First-principles data

At the SCAN+rVV10 level, the (100) surface of BaPt2GeBi (P21/m) (9.5 Å film) shows a density of states within about 0.2 eV of the Fermi energy of 0.485 states/eV per atom.
According to HSE06, monoclinic AlO8ScTa2 (P2/m, monoclinic) has a theoretical widest band gap in the vicinity of the Fermi level of 3.451 eV and a theoretical energy gap between occupied and unoccupied states of 3.451 eV.